Simulation summary

## D022 tantalum trialuminide (I4/mmm, tetragonal), Mn_Ta, 11.1% Mn doping
PBEsol+DMFT results
max. long-lived d moment (PM state): 2.206 μ_B
largest equal-time local magnetic moment of any d shell: 2.682 μ_B

## Ti7Ni3 (P63mc)
r2SCAN+rVV10 results
formation energy from the elements: -0.20 eV atom⁻¹

## Nb2O2F3 (C2/c), (001) surface, 13.4 Å film
GGA-PBEsol results
work function Φ: 4.13 eV

## MnB2SnO6 (R-3, rhombohedral), neutral Sn_Mn, supercell of 40 atoms
HSE results
calculated largest energy gap near the Fermi level: 3.270 eV
calculated ε(lowest unoccupied) − ε(highest occupied): 3.270 eV
net spin magnetisation per cell: 15 μ_B
highest spin magnetic moment among all atomic sites: 4.488 μ_B

## Pt2La3Ge4 (C2/m, monoclinic), (010)-oriented surface, 8.7 Å thick
HSE results
mean density of states in a window of roughly ±0.2 eV centred on EF: 0.564 states/eV per atom

## GaInPt4Y2 (P-3m1, trigonal), (10-10)-oriented surface, 3.8 Å thick
r²SCAN results
remark: doubtful
mean density of states in a window of roughly ±0.2 eV centred on EF: 0.562 states/eV per atom

## Ni2CoNaO6 (C2/m, monoclinic), N_O (site 1 of 2), 1 in every 30 substituted
HSE results
lattice parameter a: 4.799 Å
cell length b: 8.307 Å
c-axis lattice parameter: 5.916 Å
average nearest-neighbor distance at the 3-coordinate dopant site: 1.807 Å
relative change in volume per atom: 0.391 %

## ZrK2Cl4Br2 (I4/m, tetragonal)
GGA-PBEsol results
volume: 29.3 Å^3/atom

## 1T-silicon ditelluride
HSE results
remark: doubtful
mean density of states in a window of roughly ±0.4 eV centred on EF: 0.282 states/eV per atom

## Ba2F2BrI (P4mm, tetragonal), S_Br, 1 in every 4 substituted
r²SCAN results
remark: doubtful: two programs disagree under PBEsol
highest spin magnetic moment among all atomic sites: 0.847 μ_B

## Ga4CaO7 (C2/c, monoclinic)
GGA-PBEsol results
calculated largest energy gap near the Fermi level: 2.677 eV
calculated ε(lowest unoccupied) − ε(highest occupied): 2.677 eV

## AsS (arsenic(II) sulfide) (P212121, orthorhombic)
DFT-LDA results
calculated largest energy gap near the Fermi level: 1.063 eV
calculated ε(lowest unoccupied) − ε(highest occupied): 1.063 eV
expt.: AsS (α-realgar, P21/c): band gap = 2.4 eV

## orthorhombic AgCNS, Mg_Ag, 1 in every 8 substituted
GGA-PBEsol results
net spin magnetisation per cell: 1 μ_B
highest spin magnetic moment among all atomic sites: 0.117 μ_B

## Ag6Y2Ca (P6/mmm, hexagonal)
r2SCAN+SOC results
remark: doubtful: it includes the strain energy of another functional's geometry
formation energy from the elements: -0.26 eV atom⁻¹

## Zn2Hg3Te5 (R3m, rhombohedral)
N12 results
remark: doubtful: it includes the strain energy of another functional's geometry
formation energy from the elements: -0.23 eV atom⁻¹

## β-ZrSi (Cmcm), Cd substituting for Zr, 12.5% Cd
r2SCAN+SOC results
mean density of states in a window of roughly ±0.4 eV centred on EF: 0.376 states/eV per atom

## Mg6TeSe5 (C2/m)
HSE results
remark: doubtful
hole effective mass (harmonic mean over directions): 0.602 mₑ

## NiTiSi4 (C2/m, monoclinic), neutral Ni_Ti, 36-atom supercell, referenced to the pure elements
SevenNet-l3i5 (machine-learned potential) results
E_form: 0.97 eV

## AuKC2 (P4/mmm, tetragonal), (110)-oriented surface, 6.0 Å thick
HSE results
calculated band-gap energy: 3.33 eV

## MnSeF (P3m1)
rVV10 results
remark: without LO-TO splitting
highest Γ-point phonon frequency: 294 1/cm

## Ga3Ba (P63/mmc, hexagonal), (10-11)-oriented surface, 3.6 Å thick
HSE results
calculated minimum direct energy gap: 0.488 eV

## MoScO2 (R-3m, rhombohedral), (11-20)-oriented surface, 7.6 Å thick
r²SCAN results
work function Φ: 1.96 eV

## ZnPd4Sc5 (P4/mmm, tetragonal), (101)-oriented surface, 9.6 Å thick
DFT-LDA results
work function Φ: 3.96 eV

## Cr2MnTeO8 (Cmmm, orthorhombic), neutral V_O (next to 1 Cr, 1 Mn and 1 Te), supercell of 24 atoms
r²SCAN results
remark: not the ground state
mean density of states in a window of roughly ±0.4 eV centred on EF: 0.271 states/eV per atom
near-EF spin polarization: 71.21 %
net spin magnetisation per cell: 17.77 μ_B
highest spin magnetic moment among all atomic sites: 3.602 μ_B